When a surface Si atom (bonded to 3 Si, and to Al of the adsorbate; 0.2 Å below the adsorbate-free surface's top heavy atom) beside reacted AlMe2(OiPr) (split into C4H10AlO (on Si) and CH3 (on Si)) on clean Si(100)-p(2×2) with buckled dimers (adsorbed at an areal density of 0.85/nm²) is calculated with r2SCAN+rVV10 (remark: other products may be lower), the shortest Si–Si bond length is 2.37 Å, the longest Si–Si bond length is 2.43 Å and the distance from surface Si to the bonded Al atom of the adsorbate is 2.39 Å.